r2SCAN+rVV10 predicts that a theta-Al2O3 (001) slab model (space group C2/m, 6 cation layers, no substrate) (indexed on a 11.8 × 2.9 × 5.6 Å cell, 2×1 cell, with 3 HF taken up on each face per 34 Å² cell) (remark: not checked against measurements) has a cation interlayer distance d_1,2, counted from the surface and averaged over the two sides of the slab of 2.608 angstrom, a cation interlayer distance d_2,3, counted from the surface and averaged over the two sides of the slab of 2.840 angstrom and a cation interlayer distance d_3,4, counted from the surface and averaged over the two sides of the slab of 2.605 angstrom.

r2SCAN-D4//ωB97X-D3(BJ) predicts that the RuCl3 + F channel of gas-phase RuFCl3 dissociation (remark: not checked against measurements; a ground state's spin is unsure) has a 0 K bond dissociation energy of 3.37 eV.

r²SCAN predicts that an O atom (bonded to 1 In, 1 Ga and 1 Zn; 2.80 Å from the defect) at an O vacancy holding one H (charge +1; as H on metal; the missing O was bonded to 2 In, 1 Ga and 1 Zn; nearest metals Ga at 1.8 Å, In at 2.1 Å, Zn at 2.5 Å, In at 2.5 Å and In at 3.6 Å) in a-In–Ga–Zn–O with cation ratio In:Ga:Zn = 2:3:1 (remark: not checked against measurements; a learned potential made the glass; without the cell's charged background, about 0.2 eV higher per unit of positive charge; with the core hole its sign may differ) has an initial-state contribution to the O 1s binding energy shift from the average over O atoms in the defect-free film of 0.08 eV and an initial-state O 1s core-level shift (CLS) from the same atom's binding energy in the pristine structure of 0.06 eV.

harmonic transition-state theory on optB88-vdW//rev-vdW-DF2 predicts that H atom transfer from adsorbed CH3CHC to the Al-terminated Al3Ta(110) surface, leaving CH2CHC* (remark: the same calculation in rev-vdW-DF2 missed its lab check on barriers) has a lg(k_fwd/s⁻¹) at 200 °C of 0.7, a lg(k_fwd/s⁻¹) at 300 °C of 2.9, a lg(k_fwd/s⁻¹) at 400 °C of 4.4 and a log10(k_rev/s⁻¹) at 300 °C, per site at unit coverages of 7.6.

r2SCAN ΔSCF on r2SCAN+rVV10 geometries gives a W atom (bonded to 6 C) of intact adsorbed W(CO)6 on hydroxylated (-111) face of monoclinic-phase HfO2 bearing 2.3 terminal and 2.3 bridging OH groups per square nanometer (coverage 0.76 per nm²) (remark: its lab check passed, but had no case like this; its calibration, in a metal, may not carry over; a bond of the surface opens; less sure for a transition metal in a compound) a W 4f7/2 core-level binding energy (CLBE, from the surface's pre-adsorption vacuum level, aligned to one measured peak) of 36.52 eV.

r2SCAN+rVV10//rev-vdW-DF2 gives amidinate transfer from Al(Me-amd)I* to the Al/Co-terminated CoAl(110) surface to give AlI* and Me-amd* (Me-amd: N,N'-dimethylacetamidinate) (remark: this method puts whole depositions too far uphill; a bond is so stretched that an adsorbate may be little more than its pieces; the slab's lower magnetic state isn't used) a reaction energy relative to isolated adsorbed species, without coadsorbate interactions of 0.69 eV.

r²SCAN predicts that Mo at the (10-11)[1-210] symmetric tilt grain boundary in hcp Ru (1.52 solute atoms per nm²) (remark: this method missed its lab check) has a segregation energy at the most favorable segregation site, referenced to the lowest-energy bulk Ru site (negative means segregation is favorable) of -0.23 eV.

scalar-relativistic PBE0 gives an isolated pair of neutral Ne and La atoms (lowest electronic state found, relative to the separate atoms) (remark: not checked against measurements) a pair potential V(r) at r = 1.8 Å of 4.310 eV, a pair potential V(r) at r = 2 Å of 2.058 eV, a pair potential V(r) at r = 2.2 Å of 0.931 eV, a pair potential V(r) at r = 2.4 Å of 0.441 eV, a pair potential V(r) at r = 2.6 Å of 0.232 eV and a pair potential V(r) at r = 2.8 Å of 0.137 eV.

transition-state theory on rev-vdW-DF2//r2SCAN+rVV10 gives the reaction OH* + EtSH → SEt* + H2O (surface group's replacement) on hydroxylated (101) surface of α-cristobalite SiO2, 4.9 OH nm⁻², all single silanols (1.63 nm² cell) (remark: not checked against measurements) a log10 of the rate in s⁻¹ per unoccupied site for gas-phase reactant at 1 Torr crossing the barrier at 100 °C of -12.5, a log10 of the rate in s⁻¹ per unoccupied site for gas-phase reactant at 1 Torr crossing the barrier at 200 °C of -9.8, a log10 of the rate in s⁻¹ per unoccupied site for gas-phase reactant at 1 Torr crossing the barrier at 300 °C of -8.0, a log10 of the rate in s⁻¹ per unoccupied site for gas-phase reactant at 1 Torr crossing the barrier at 400 °C of -6.7, a log10[k(100 °C)/s⁻¹], starting from the adsorbed state of -7.9 and a log10[k(200 °C)/s⁻¹], starting from the adsorbed state of -3.7.

transition-state theory on r2SCAN+rVV10 gives the reaction nPrCOOH → C4H7O2* + H* (by C-H scission; nPrCOOH = butanoic acid) on pristine Cu(111) (0.88 nm² cell, gas at 10 Pa) (remark: this method missed its lab check on sticking probabilities; assumes that the H is carried off; with estimated vibrations) a log₁₀ of the net reaction rate per surface site (s⁻¹) at 150 °C, side reactions ignored of -4.1, a log₁₀ of the net reaction rate per surface site (s⁻¹) at 250 °C, side reactions ignored of -3.3, a log₁₀ of the net reaction rate per surface site (s⁻¹) at 350 °C, side reactions ignored of -2.7 and a log₁₀ of the net reaction rate per surface site (s⁻¹) at 450 °C, side reactions ignored of -2.3.

r²SCAN predicts that an O vacancy near the interface of SiO2 on Si(001) (1.3 Å into the amorphous SiO2 from interface 1, total charge +1, reaction: Si-H-Si → Si-Si + H on a nearby anion) (remark: one path at one site in one model; not checked against measurements) has an Ea,fwd of 2.28 eV.

r2SCAN ΔSCF on r2SCAN+rVV10 geometries gives a surface N atom (bonded to 2 H and Si, and to Al of the adsorbate; donating an H bond to N; level with the adsorbate-free surface's top heavy atom) beside intact adsorbed AlMe2(OiPr) on β-Si3N4(0001) with 6.0 NH2 and 6.0 NH per nm² (coverage 0.67 per nm²) (remark: its lab check passed, but had no case like this) a N 1s core-level binding energy (CLBE, from the surface's pre-adsorption vacuum level, aligned to one measured peak) of 402.88 eV, an EB(N 1s) − EB(substrate N 1s) of 2.46 eV, a N 1s XPS shift due to initial-state effects, measured from the substrate's own peak of 1.68 eV and a relaxation contribution to the N 1s chemical shift with respect to the substrate peak of 0.78 eV.